{"formula": "WAl12", "sg": "Im-3", "case": "r2SCAN structure", "xc": "LAK + Boltzmann transport with a constant mean free path", "remark": "the same calculation in r2SCAN missed its lab check", "Hall carrier concentration n_H at 295 K (from the magnitude of the mean R_H) [×10²² cm⁻³]": 1.10, "Hall mobility at 295 K normalized to a 1 nm mean free path [cm2/V·s]": 2.48}
{"formula": "LuGa3", "sg": "Pm-3m", "case": "r2SCAN structure", "xc": "r2SCAN with spin–orbit coupling + Boltzmann transport with a constant mean free path", "remark": "the same calculation in r2SCAN missed its lab check", "Hall carrier concentration n_H at 295 K (from the magnitude of the mean R_H) [×10²² cm⁻³]": 22.1, "Hall mobility at 295 K normalized to a 1 nm mean free path [cm2/V·s]": 0.308}
{"formula": "Pd3S", "sg": "Cmcm", "case": "r2SCAN structure, axes b < c < a", "xc": "LAK + Boltzmann transport with a constant mean free path", "remark": "the same calculation in r2SCAN missed its lab check; the mean Hall coefficient's sign depends on the scattering that is assumed; so anisotropic that a polycrystal's value can lie far from the mean", "Hall carrier concentration n_H at 295 K (from the magnitude of the mean R_H) [×10²² cm⁻³]": 2.17, "Hall mobility at 295 K normalized to a 1 nm mean free path [cm2/V·s]": 0.949}
{"formula": "Y5Al3C4", "sg": "P4/mbm", "case": "r2SCAN structure", "xc": "LAK + Boltzmann transport with a constant mean free path", "remark": "the same calculation in r2SCAN missed its lab check", "Hall carrier concentration n_H at 295 K (from the magnitude of the mean R_H) [×10²² cm⁻³]": 0.805, "Hall mobility at 295 K normalized to a 1 nm mean free path [cm2/V·s]": 2.35}
{"formula": "δ-Ni5Ga3", "case": "r2SCAN structure, axes c < a < b", "xc": "r2SCAN with spin–orbit coupling + Boltzmann transport with a constant mean free path", "remark": "the same calculation in r2SCAN missed its lab check", "Hall carrier concentration n_H at 295 K (from the magnitude of the mean R_H) [×10²² cm⁻³]": 3.04, "Hall mobility at 295 K normalized to a 1 nm mean free path [cm2/V·s]": 1.58}
{"formula": "TaNiTe2", "sg": "Pmna", "case": "r2SCAN structure, axes c < b < a", "xc": "r2SCAN with spin–orbit coupling + Boltzmann transport with a constant mean free path", "remark": "the same calculation in r2SCAN missed its lab check; without dispersion, so weakly bound layers or chains may lie too far apart; so anisotropic that a polycrystal's value can lie far from the mean", "Hall carrier concentration n_H at 295 K (from the magnitude of the mean R_H) [×10²² cm⁻³]": 2.31, "Hall mobility at 295 K normalized to a 1 nm mean free path [cm2/V·s]": 0.645}
{"formula": "MgPt5As", "sg": "P4/mmm", "case": "r2SCAN structure", "xc": "HSE06 + Boltzmann transport with a constant mean free path", "remark": "the same calculation in r2SCAN missed its lab check", "Hall carrier concentration n_H at 295 K (from the magnitude of the mean R_H) [×10²² cm⁻³]": 1.63, "Hall mobility at 295 K normalized to a 1 nm mean free path [cm2/V·s]": 2.21}
{"formula": "YNi4B", "sg": "P6/mmm", "case": "r2SCAN structure", "xc": "LAK + Boltzmann transport with a constant mean free path", "remark": "the same calculation in r2SCAN missed its lab check; so anisotropic that a polycrystal's value can lie far from the mean", "Hall carrier concentration n_H at 295 K (from the magnitude of the mean R_H) [×10²² cm⁻³]": 27.1, "Hall mobility at 295 K normalized to a 1 nm mean free path [cm2/V·s]": 0.146}